First-principles data

Within DD-PBE0 on HSE06 geometries, Zn(In) in bixbyite In₂O₃ in Ia-3 (charge +1, spin 1, on the In site with 6 O at a mean 2.19 Å, about C2 symmetry, nucleus: In with 6 O at 2.11 to 2.25 Å, 4.36 Å from the atom with the most spin, mean of 2 alike) (remark: a lower, rearranged state exists; the isotropic part lacks core polarization) is found to have an indium-115 isotropic HFC constant of -13.5 MHz and a b(¹¹⁵In) (A∥ = a + 2b) of 0.43 MHz.

Within HSE06, Li on Zn's site next to interstitial H in InGaZnO4 in P2/m (Ga and Zn ordered in rows, charge +1, spin 1/2, about C1 symmetry, nucleus: In with 6 O at 2.14 to 2.29 Å and 1 H at 2.41 Å, 4.75 Å from the atom with the most spin) (remark: the isotropic part lacks core polarization) is found to have an indium-115 isotropic HFC constant of -23.3 MHz and a b(¹¹⁵In) (A∥ = a + 2b) of 0.56 MHz.